First-principles data

SiMe3Cl adsorbed on bare CoSi2(111), ending in a Si-Co-Si trilayer, coverage 0.91 × 10¹⁴ cm⁻², molecular state; r2SCAN+rVV10; min. nonbonded d(Cl···Si), Cl in adsorbate, Si in surface: 3.76 angstrom; largest Δd(Si-Cl) on adsorption: 0.011 angstrom